Crystal	Space group	Theory	Density [g/cm³]	Energy above competing phases [meV/atom]	Cohesive energy [eV/atom]	States at Fermi level [per eV per atom]
ZnIn₂TeS₃	P3m1, trigonal	r²SCAN+rVV10	4.89	125	3.30	0.16